Computed values

A (301)-oriented surface of zircon-type bismuth vanadium tetraoxide was studied in r2SCAN meta-GGA, where its E_surf equals 0.45 J/m2.
A (11-20)-oriented surface of hexagonal Pd6 Sn4 Sr1 [P-6m2, hexagonal] was studied in r2SCAN+rVV10, where its E_surf equals 1.23 J/m2.